Calculated properties

Crystal & Symmetry & Theory & Electronic density of states near the Fermi level (within about 0.4 eV) [states/eV per atom] \\
\hline
Ta3Co & Pm-3n & HSE06 & 0.464 \\